First-principles data

Q: What does r2SCAN+rVV10 give for Ti,C-codoped wurtzite Al0.75Sc0.25N with 8.33% of the cation sites occupied by Ti and 8.33% of the anion sites by C (zero external stress, single Al32Sc12Ti4C4N44 SQS cell, concerted ferroelectric switching via layered hexagonal geometry)?
A: The volume per cation site (at the transition state) is 21.85 Å³, the c/a ratio (at the transition state) is 1.290 and the calculated band gap (at the transition state) is 1.40 eV.

Q: What does r2SCAN+rVV10 give for NaCl-type AlN with 4.17% Li and 8.33% Hf substitution on the cation sublattice (fully relaxed, single Al42Hf4Li2N48 SQS)?
A: The volume per cation site is 17.29 Å³.

Task: estimate the r2SCAN+rVV10 result for polar orthorhombic (Pca21) ZrO2 with La on 6.25% of the cation sites and compensating vacancies on 1.56% of the O sites (clamped to the polar phase's (111) plane at -3% biaxial strain, in its own lowest orientation, one quasi-random Zr30La2O63 cell).
Answer: volume per cation site 33.68 Å³ and mean in-plane stress (positive if tensile) -10.9 GPa

Task: estimate the r2SCAN+rVV10 result for Hf0.5Zr0.5O2:(Ga,P) in the polar Pca2₁ phase, on 3.12% and 3.12% of cation sites respectively (zero external stress, single Hf15Zr15GaPO64 SQS cell, lowest-lying free (unconstrained) switching path found, 32-f.u. cell).
Answer: volume per cation site (at the transition state) 33.45 Å³ and calculated band gap (at the transition state) 4.29 eV

Q: What does r2SCAN+rVV10 give for wurtzite-type GaN with strontium substituted on 4.17% and hafnium on 4.17% of the cation sites (zero external stress, single Ga44Sr2Hf2N48 SQS cell, concerted ferroelectric switching via layered hexagonal geometry)?
A: The volume per cation site (at the transition state) is 23.06 Å³, the c/a ratio (at the transition state) is 1.405 and the calculated band gap (at the transition state) is 1.73 eV.

Task: estimate the r2SCAN+rVV10 result for wurtzite-type GaN with zinc substituted on 16.7% and titanium on 16.7% of the cation sites ((0001) film, +2% biaxial strain, Ga32Zn8Ti8N48 SQS cell, homogeneous polarization switching via the h-BN-like structure).
Answer: volume per cation site (at the transition state) 22.05 Å³, c/a ratio (at the transition state) 1.452 and calculated band gap (at the transition state) 1.20 eV

Q: What does r2SCAN+rVV10 give for ZrO2:Sc (Pca2₁, 12.5% cation-site substitution, 3.12% of O sites vacant for charge balance) ((001)-oriented film at +2% epitaxial strain, biaxial, one Zr28Sc4O62 special quasirandom structure, uniform switching through the t-phase) (remark: the polar phase is strongly distorted; the tetragonal structure is distorted)?
A: The volume per cation site (at the transition state) is 34.76 Å³ and the calculated band gap (at the transition state) is 4.27 eV.

Q: What does r2SCAN+rVV10 give for HfO2:Ba (Pca2₁, 6.25% cation-site substitution, 3.12% of O sites vacant for charge balance) ((001) layer, +2% biaxial strain, one quasi-random Hf30Ba2O62 structure, lowest polarization-inversion path found with no constraint on the path, 32 formula units)?
A: The volume per cation site (at the transition state) is 35.16 Å³ and the calculated band gap (at the transition state) is 4.77 eV.

Task: estimate the r2SCAN+rVV10 result for polar orthorhombic (Pca21) ZrO2 with N on 1.56% of the anion sites and F on 1.56% of the anion sites (crossing pathway (O through the cation planes, via Pbcm), uniform ferroelectric switching in a Zr32O62NF supercell at zero stress).
Answer: volume per cation site (at the transition state) 33.20 Å³ and calculated band gap (at the transition state) 4.09 eV

Q: What does r2SCAN+rVV10 give for orthorhombic Pca2₁ Hf0.5Zr0.5O2 ((011) film, +3% biaxial strain, Hf16Zr16O64 SQS cell, homogeneous polarization switching via Pbcm with O crossing the cation planes)?
A: The volume per cation site (at the transition state) is 33.59 Å³ and the calculated band gap (at the transition state) is 4.58 eV.

Q: What does r2SCAN+rVV10 give for ZrO2:Lu (Pca2₁, 6.25% cation-site substitution, 1.56% of O sites vacant for charge balance) (uniform switching with polar-spacer interchange, (111) film, ε_biax = +2%, one quasirandom Zr30Lu2O63 cell)?
A: The volume per cation site (at the transition state) is 34.67 Å³ and the calculated band gap (at the transition state) is 4.06 eV.

Task: estimate the r2SCAN+rVV10 result for (Be, Ge) co-doped layered hexagonal AlN with 8.33% Be and 8.33% Ge on the cation sites, layers held flat (fully relaxed, single Al40Be4Ge4N48 SQS).
Answer: volume per cation site 19.28 Å³ and c/a ratio 1.297